Computed values

Task: estimate the r²SCAN+rVV10 result for ThOTe(001) on SiB3(010).
Answer: shortest nearest-neighbour distance across the interface 2.56 Å